Relaxed structures from a DFT study of the aqueous cleavage of the Si-O bond of Si(OH)3-OAs(OH)2 (a cluster model of arsenic-doped oxide) by H2F3⁻; 3 further explicit waters

They can include metastable forms and fragments. Learned potentials proposed many of the starting structures.

The reactants' complex (1 As, 3 F, 13 H, 9 O and 1 Si atoms, charge -1, singlet), relaxed in B3LYP-D4 in a continuum of water:
27
pbc="F F F"
O 2.658 -0.741 2.241
As 0.933 -1.197 2.126
O 0.184 0.445 1.885
O 1.002 -1.699 0.375
Si 0.167 -1.689 -1.018
O 1.158 -2.433 -2.094
O -1.224 -2.535 -0.964
O -0.173 -0.153 -1.487
F 1.063 1.804 -0.249
F -0.557 3.483 -0.576
F -2.897 -1.943 0.974
O 3.493 0.797 0.162
O -2.439 1.392 -1.021
O -2.442 0.321 1.409
H 2.973 -0.193 1.468
H 0.579 0.972 1.142
H 0.881 -2.472 -3.021
H -1.885 -2.323 -0.257
H 0.374 0.578 -1.101
H 0.166 2.79 -0.431
H 2.64 1.227 -0.079
H -1.469 0.38 1.639
H 3.72 0.243 -0.6
H -1.735 0.775 -1.325
H -1.966 2.241 -0.92
H -2.517 0.782 0.52
H -2.686 -0.851 1.201

The products' complex (1 As, 3 F, 13 H, 9 O and 1 Si atoms, charge -1, singlet), relaxed in B3LYP-D4 in a continuum of water:
27
pbc="F F F"
O 0.318 1.499 1.56
As 1.77 2.118 0.655
O 3.049 1.027 1.39
O 1.684 1.029 -0.788
Si 1.376 -2.028 0.873
O 0.004 -1.341 1.415
O 1.659 -1.679 -0.69
O 2.587 -1.608 1.868
F -2.126 -1.56 0.026
F 1.273 -3.628 0.948
F -3.641 0.15 0.443
O -1.32 -1.135 -2.484
O -1.939 2.311 0.085
O -0.542 1.498 -2.172
H 0.215 0.518 1.528
H 3.512 1.506 2.098
H -0.837 -1.432 0.873
H -1.644 -1.345 -1.574
H 2.846 -0.653 1.801
H -2.601 1.606 0.232
H -2.974 -0.626 0.263
H -2.091 -1.252 -3.058
H -0.852 0.575 -2.338
H 0.872 1.255 -1.34
H -1.188 2.07 0.672
H -1.111 1.823 -1.433
H 1.702 -0.699 -0.853

The reactants' complex (1 As, 3 F, 13 H, 9 O and 1 Si atoms, charge -1, singlet), relaxed in B3LYP-D4 in a continuum of water:
27
pbc="F F F"
O 2.397 -0.256 2.356
As 0.647 -0.651 2.309
O -0.044 1.005 1.995
O 0.652 -1.253 0.591
Si -0.119 -1.234 -0.839
O 0.835 -1.958 -1.968
O -1.535 -2.034 -0.803
O -0.352 0.299 -1.365
F 1.125 2.098 -0.174
F 3.186 1.138 0.119
F -2.973 -1.585 1.376
O 3.479 -0.784 -1.896
O -2.86 1.408 -1.076
O -2.679 0.75 1.508
H 2.708 0.225 1.553
H 0.399 1.481 1.249
H 0.959 -2.918 -1.917
H -2.11 -1.92 -0.006
H 0.225 1.012 -0.985
H 2.225 1.621 -0.042
H 2.601 -1.206 -1.963
H -1.714 0.898 1.71
H 3.38 -0.122 -1.183
H -1.97 1.046 -1.3
H -2.811 2.353 -1.282
H -2.804 1.078 0.572
H -2.846 -0.492 1.461

An intermediate (1 As, 3 F, 13 H, 9 O and 1 Si atoms, charge -1, singlet), relaxed in B3LYP-D4 in a continuum of water:
27
pbc="F F F"
O -0.423 -2.152 -1.322
As -0.188 -0.602 -2.31
O -1.912 -0.086 -2.388
O 0.277 0.429 -0.947
Si 1.644 1.408 -0.591
O 1.821 1.905 -2.184
O 2.516 0.057 -0.035
O 0.686 2.267 0.519
F -2.946 0.52 -0.02
F 3.002 2.416 -0.127
F -0.462 -1.253 2.299
O -2.426 -2.051 0.534
O -1.291 1.026 1.652
O 1.201 -2.011 0.695
H 1.167 2.927 1.039
H -2.277 0.155 -1.492
H 2.569 2.504 -2.32
H 3.386 0.257 0.342
H -0.523 1.528 1.215
H -1.788 -1.887 1.263
H -1.232 -2.113 -0.737
H 0.516 -1.685 1.428
H -2.766 -1.148 0.329
H -0.927 0.116 1.945
H -2.031 0.833 0.897
H 0.627 -2.159 -0.136
H 1.781 -1.202 0.45

An intermediate (1 As, 3 F, 13 H, 9 O and 1 Si atoms, charge -1, singlet), relaxed in B3LYP-D4 in a continuum of water:
27
pbc="F F F"
O -0.624 -2.08 -1.152
As -0.383 -0.592 -2.279
O -2.091 -0.022 -2.248
O 0.209 0.407 -0.962
Si 1.664 1.318 -0.733
O 1.803 1.647 -2.373
O 2.439 -0.043 -0.072
O 0.82 2.343 0.314
F -2.95 1.073 0.085
F 3.121 2.243 -0.427
F -0.526 -0.981 2.539
O -2.467 -2.207 1.024
O -1.243 1.357 1.699
O 0.976 -1.905 0.911
H 1.376 3.009 0.745
H -2.359 0.346 -1.37
H 2.585 2.171 -2.596
H 3.333 0.12 0.262
H -0.458 1.731 1.212
H -1.95 -2.182 0.194
H -0.604 -2.896 -1.681
H 0.335 -1.483 1.668
H -1.864 -1.78 1.668
H -0.955 0.462 2.044
H -2.169 1.191 0.827
H 0.377 -2.075 0.116
H 1.606 -1.171 0.585

An intermediate (1 As, 3 F, 13 H, 9 O and 1 Si atoms, charge -1, singlet), relaxed in B3LYP-D4 in a continuum of water:
27
pbc="F F F"
O -0.494 -1.742 -1.344
As -0.415 -0.139 -2.184
O -2.086 0.417 -2.02
O 0.304 0.822 -0.707
Si 1.958 1.648 -0.511
O 2.202 1.34 -2.128
O 2.315 0.462 0.633
O 1.218 3.048 0.004
F -3.295 0.242 0.196
F 3.49 2.366 -0.317
F -0.483 -1.768 2.35
O -2.43 -2.206 0.439
O -1.08 0.725 1.437
O 1.196 -1.892 0.695
H 0.251 3.036 -0.022
H -2.542 0.327 -1.114
H 3.06 1.636 -2.463
H 3.19 0.547 1.04
H -0.255 0.751 0.161
H -1.831 -2.144 1.214
H -1.285 -1.88 -0.736
H 0.42 -1.851 1.518
H -2.869 -1.315 0.398
H -0.875 -0.132 1.875
H -1.989 0.594 1.044
H 0.655 -1.892 -0.151
H 1.669 -1 0.694

An intermediate (1 As, 3 F, 13 H, 9 O and 1 Si atoms, charge -1, singlet), relaxed in B3LYP-D4 in a continuum of water:
27
pbc="F F F"
O -0.698 2.061 0.932
As 0.973 1.509 1.341
O 0.677 0.596 2.853
O 0.891 -0.003 0.226
Si 2.159 -1.48 0.141
O 2.022 -1.462 -1.514
O 3.184 -0.416 0.924
O 1.111 -2.405 1.029
F -1.145 -1.351 2.275
F 3.308 -2.714 0.084
F -2.462 0.04 1.028
O -2.57 -0.858 -1.5
O -0.61 2.964 -1.694
O -0.184 0.286 -2.131
H -1.375 1.336 0.972
H -0.002 -0.112 2.746
H 1.369 -0.861 -1.914
H -2.608 -0.527 -0.572
H 0.298 -1.973 1.356
H -1.47 3.315 -1.968
H -1.805 -0.7 1.667
H -3.355 -0.492 -1.934
H -1.076 -0.129 -2.013
H 0.4 0.177 -0.641
H -0.712 2.745 -0.737
H -0.349 1.26 -2.145
H 4.028 -0.807 1.19
